Br5 Ga2 Sc1 [C2/c, monoclinic] by r²SCAN+rVV10 shifted to the HSE06 gap => long-wavelength limit of the optical refractive index n∞ 2.24, ion-clamped dielectric constant 5.00, RI at 589 nm 2.38, Δn(λ → ∞) 0.051, birefringence Δn at 589 nm 0.076, V-number 11